Formula & Space group & Case & Method & Result \\
\hline
B1 In3 O6 & Pnma & - & DFT-HSE06 & theoretical energy band gap 3.2 eV \\
Sr2Ir3O8 & P4132 & - & r2SCAN+rVV10 & ρ_calc 7.88 g/cm^3; decomposition energy ΔEd (compound minus competing phases) 270 meV atom⁻¹; cohesive energy Ec 5.23 eV atom⁻¹; total density of states (TDOS) at EF 0.41 per eV per atom \\
rubidium tantalum vanadium oxide (Rb6Ta5V5O28) & Cm & ion: Cu, by: interstitial, directions: 1 & a learned potential (on structures that it relaxed and DFT didn't) & Em (Cu_i, lowest-barrier path, MLIP) 3.11 eV \\
Cs1 Hf4 N5 O1 & R-3m & - & r2SCAN+rVV10 & compression modulus 98 GPa \\
Ba4 Hf3 O12 & C2/c & - & r2SCAN+rVV10 & net spin moment 0.0 μ_B/atom \\
silver molybdenum oxide (Ag7Mo4O16) & R-3m & - & DFT-r2SCAN & ρ_calc 5.88 g/cm^3; decomposition energy ΔEd (compound minus competing phases) 25 meV atom⁻¹; cohesive energy Ec 4.58 eV atom⁻¹; total density of states (TDOS) at EF 0.30 per eV per atom \\
Cs11 La13 N2 S20 Se3 & Pm & - & DFT-HSE06 & theoretical energy band gap 2.0 eV \\
Ir3CuBe4 intermetallic & Im-3m & - & DFT-r2SCAN & net spin moment 0.0 μ_B/atom \\
RhPdIn2 intermetallic & Fm-3m & - & DFT-r2SCAN & ρ_calc 10.76 g/cm^3; decomposition energy ΔEd (compound minus competing phases) 31 meV atom⁻¹; cohesive energy Ec 4.10 eV atom⁻¹; total density of states (TDOS) at EF 0.49 per eV per atom \\
Al1 Mg6 Sb1 Te7 Zn1 & Pmn2_1 & - & r2SCAN+rVV10 & shear modulus μ 16 GPa; Young's modulus E 42 GPa \\
titanium lead carbide (Ti2Pb2C) & R-3m & - & DFT-r2SCAN & ρ_calc 8.89 g/cm^3; cohesive energy Ec 4.95 eV atom⁻¹; total density of states (TDOS) at EF 0.684 per eV per atom \\
manganese iron nickel silicide (MnFeNiSi) & F-43m & - & DFT-r2SCAN & E_form -0.4 eV atom⁻¹ \\
Cd18 Ra1 S1 Se35 Zn17 & Cm & - & HSEsol & volume per atom 25 Å³ per atom \\
Al2 B2 Ba1 O7(0001) & R32 & - & DFT-r2SCAN & E_vac − E_VBM 4.0 eV \\
MoP & P-6m2 & (10-11) surface & RPBE & non-dissociative N2 adsorption energy with the RPBE functional -0.57 eV \\
FeIr2 intermetallic & Immm & (0 0 1) slab & DFT-r2SCAN & surface formation energy 2.7 J/m^2 \\